Computed values

rev-vdW-DF2//r2SCAN+rVV10 run on α-cristobalite SiO2(101) with 4.9 single silanols per nm², etch step (*O)2Si(OH)2 + H2O(g) + H2O(g) → (*O)Si(OH)3 + *OH + H2O(g) (H2O breaking the Si-O back bond, with a second H2O as the proton's relay; once the site has reacted with 1 H2O), 1.63 nm² cell (remark: not checked against measurements) finished: E_coads of both molecules before reaction (negative if bound) = -1.36 eV, net reaction energy including product desorption, relative to the separated reactants = -0.14 eV, ΔE_rxn (separated reactants → separated products, most favourable site found) = -0.29 eV, ΔE_rxn (separated reactants → adsorbed products, before desorption) = -0.78 eV, reaction energy of the product desorption step = 0.63 eV
ωB97M-V//r2SCAN+rVV10 with a CCSD(T) cluster correction run on H-terminated Si(100)-(2×1), one H per dimer atom, etch step (*Si)2(*SiH)SiH + HF(g) + NH3(g) → (*Si)2(*SiH)SiF + H2(g) + NH3(g) (HF replacing H, with NH3 as the proton's relay), surface area of 1.18 nm² per cell (remark: not checked against measurements) finished: E_coads of both molecules before reaction (negative if bound) = -0.82 eV, net reaction energy including product desorption, relative to the separated reactants = -0.91 eV, ΔE_rxn (separated reactants → adsorbed products, before desorption) = -1.35 eV, co-desorption energy of the two gaseous products = 0.43 eV
HSE06-D3(BJ)//r2SCAN+rVV10 run on amorphous Si3N4 substrate covered with NH2 at 4.3 per nm² and NH at 4.3 per nm², etch step (*N)2SiF2 + HF(g) + NH3(g) → (*N)SiF3 + *NH + NH3(g) (HF breaking the Si-N back bond, with NH3 as the proton's relay; once the site has reacted with 1 HF), Si site with initial bond lengths Si-F 1.59, 1.61 Å and Si-N 1.73, 1.75 Å, breaking the 1.75 Å bond, 1.16 nm² cell (remark: not checked against measurements; one patch of a glass that a learned potential made; one site of one small amorphous model; the surface is metastable, as it has a lower form) finished: E_coads (both molecules before reaction, negative when bound) = -1.21 eV
rev-vdW-DF2//r2SCAN+rVV10 run on amorphous HfO2 film surface carrying 6.7 fluorine atoms per nm², etch step *HfF5 + *O + HF(g) + H2O(g) → *HfF5-F + *O-H + H2O(g) (HF splitting its H-F bond over HfF5 and O, with H2O as the proton's relay), at a site where one Hf atom starts bonded to F at 1.89, F at 2.06, F at 2.09, F at 2.15, F at 2.16, O at 1.96 Å, 1.19 nm² cell (remark: not checked against measurements; one patch of a glass that a learned potential made; one site of one small amorphous model; the surface is metastable, as it has a lower form) finished: E_coads of both molecules before reaction (negative if bound) = -1.73 eV, net reaction energy including product desorption, relative to the separated reactants = -0.44 eV, ΔE_rxn (separated reactants → separated products, most favourable site found) = -0.67 eV, ΔE_rxn (separated reactants → adsorbed products, before desorption) = -1.39 eV
HSE06-D3(BJ)//r2SCAN+rVV10 run on Si0.5Ge0.5(100)(2×1) with two H per dimer (one on each atom), etch step (*Ge)(*GeH)(*Si)SiF + HF(g) + H2O(g) → (*Ge)(*GeH)SiF2 + *SiH + H2O(g) (HF breaking the Si-Si back bond, with H2O as the proton's relay), initial d(Si–F) = 1.61 Å, d(Si–Si) = 2.36 Å, d(Si–Ge) = 2.40 and 2.46 Å at the reacting Si, 2.36 Å bond cleaved, 1.22 nm² supercell (remark: not checked against measurements; one random arrangement of the alloy) finished: E_coads (both molecules before reaction, negative when bound) = -0.84 eV, energy of the separated products relative to the separated reactants = -0.75 eV, ΔE (separated reactants → adsorbed products) = -1.07 eV, energy required to desorb the volatile reaction product = 0.31 eV
r2SCAN+rVV10 run on Ge(100)-(2×1):H with one H per dimer atom, etch step (*Ge)2(*GeH)GeF + HF(g) + NH3(g) → (*Ge)2GeF2 + *GeH2 + NH3(g) (HF breaking the Ge-Ge dimer bond, with NH3 as the proton's relay), simulation cell of 1.28 nm² (remark: not checked against measurements) finished: E_coads (both molecules before reaction, negative when bound) = -1.13 eV, energy of the separated products relative to the separated reactants = -0.66 eV, ΔE (separated reactants → adsorbed products) = -0.95 eV, energy required to desorb the volatile reaction product = 0.28 eV